Simulation summary

Q: What does r2SCAN+D3(BJ) give for cubic ordered Sn0.875Si0.125 in P-43m?
A: The mean density of states in a window of roughly ±0.4 eV centred on EF is 0.058 states/eV per atom.

Q: What does DFT (PBE) give for monoclinic hafnium zirconium sulfide Hf2ZrS6 in C2/m?
A: The calculated Eg is 0.8 eV.